Simulation summary

| crystal | space group | case | theory | result |
|---|---|---|---|---|
| YCu6O8Cl | Fm-3m | - | DFT (r2SCAN) | mean binding energy of lithium in the interstices 2.32 eV atom⁻¹; volumetric strain ΔV/V0 due to filling with Li 11.1 %; average Li intercalation voltage 2.32 V; number of Li atoms inserted per formula unit 2; E_hull of the Li-filled phase (that phase excluded from the hull) 53 meV per atom |
| GdMoO₄Cl | C2/m, monoclinic | - | DFT (r2SCAN) | mean binding energy of lithium in the interstices 1.59 eV atom⁻¹; volumetric strain ΔV/V0 due to filling with Li -3.4 %; average Li intercalation voltage 1.59 V; number of Li atoms inserted per formula unit 1; E_hull of the Li-filled phase (that phase excluded from the hull) 109 meV per atom |
| MnVO₄ | C2/c, monoclinic | element: Li | r2SCAN+U | mean binding energy of lithium in the interstices 3.42 eV atom⁻¹; average Li intercalation voltage 3.42 V; volumetric strain ΔV/V0 due to filling with Li 8.5 %; number of Li atoms inserted per formula unit 1; average Li insertion potential 3.42 V |
| SrGdVO₄ | I4mm, tetragonal | element: Li | DFT (r2SCAN) | mean binding energy of lithium in the interstices -0.19 eV atom⁻¹; average Li intercalation voltage -0.19 V; volumetric strain ΔV/V0 due to filling with Li 20.7 %; E_hull of the Li-filled phase (that phase excluded from the hull) 148 meV per atom |
| NiVO₄ | C2/c, monoclinic | element: Li | r2SCAN+U | mean binding energy of lithium in the interstices 4.63 eV atom⁻¹; average Li intercalation voltage 4.63 V; volumetric strain ΔV/V0 due to filling with Li 9.4 %; number of Li atoms inserted per formula unit 1; E_hull of the Li-filled phase (that phase excluded from the hull) 16 meV per atom |
| CuNi₄O₈ | R3̄m, rhombohedral | element: Li | DFT (r2SCAN) | mean binding energy of lithium in the interstices 3.72 eV atom⁻¹; average Li intercalation voltage 3.72 V; volumetric strain ΔV/V0 due to filling with Li 1.5 %; number of Li atoms inserted per formula unit 1; E_hull of the Li-filled phase (that phase excluded from the hull) 46 meV per atom |
| zircon scandium vanadate | - | element: Li | r2SCAN+U | mean binding energy of lithium in the interstices 2.13 eV atom⁻¹; average Li intercalation voltage 2.13 V; volumetric strain ΔV/V0 due to filling with Li 2.8 %; number of Li atoms inserted per formula unit 2; E_hull of the Li-filled phase (that phase excluded from the hull) 69 meV per atom |
| Cr₃O₈ | P1̄, triclinic | element: Li | r2SCAN+U | mean binding energy of lithium in the interstices 4.99 eV atom⁻¹; average Li intercalation voltage 4.99 V; volumetric strain ΔV/V0 due to filling with Li -6.9 %; E_hull of the Li-filled phase (that phase excluded from the hull) -14 meV per atom; average Li insertion potential 4.99 V |
| V₂F₉ | P1, triclinic | element: Li | DFT (r2SCAN) | mean binding energy of lithium in the interstices 4.87 eV atom⁻¹; average Li intercalation voltage 4.87 V; volumetric strain ΔV/V0 due to filling with Li 2.3 %; number of Li atoms inserted per formula unit 1; E_hull of the Li-filled phase (that phase excluded from the hull) -5 meV per atom |
| CuNiMn₃O₈ | R3m, rhombohedral | element: Li | r2SCAN+U | mean binding energy of lithium in the interstices 4.26 eV atom⁻¹; average Li intercalation voltage 4.26 V; volumetric strain ΔV/V0 due to filling with Li 1.3 %; E_hull of the Li-filled phase (that phase excluded from the hull) 9 meV per atom; average Li insertion potential 4.26 V |
| CuInF6 | P312 | - | DFT (r2SCAN) | mean binding energy of lithium in the interstices 5.36 eV atom⁻¹; volumetric strain ΔV/V0 due to filling with Li 6.6 %; average Li intercalation voltage 5.36 V; E_hull of the Li-filled phase (that phase excluded from the hull) 15 meV per atom; average Li insertion potential 5.36 V |
| FeTiF₈ | C2/m, monoclinic | element: Li | r2SCAN+U | mean binding energy of lithium in the interstices 6.64 eV atom⁻¹; average Li intercalation voltage 6.64 V; volumetric strain ΔV/V0 due to filling with Li 28.2 %; number of Li atoms inserted per formula unit 1; E_hull of the Li-filled phase (that phase excluded from the hull) 53 meV per atom |
| sodium molybdate (Na₂MoO₄) | Fd3̄m, cubic | element: Li | DFT (r2SCAN) | mean binding energy of lithium in the interstices 0.53 eV atom⁻¹; average Li intercalation voltage 0.53 V; volumetric strain ΔV/V0 due to filling with Li -3.8 %; E_hull of the Li-filled phase (that phase excluded from the hull) 96 meV per atom |
| Mn₃CrO₈ | P1, triclinic | element: Li | r2SCAN+U | mean binding energy of lithium in the interstices 3.69 eV atom⁻¹; average Li intercalation voltage 3.69 V; volumetric strain ΔV/V0 due to filling with Li 4.7 %; number of Li atoms inserted per formula unit 1; E_hull of the Li-filled phase (that phase excluded from the hull) 42 meV per atom |